Simulation summary

We ran r2SCAN meta-GGA on Rh₄CuNiAl₆ (space group No. 12) and found that its E_mix (ref. Rh₂CuAl₃ and Rh₂NiAl₃, both Cmmm) is 1.869 meV atom⁻¹.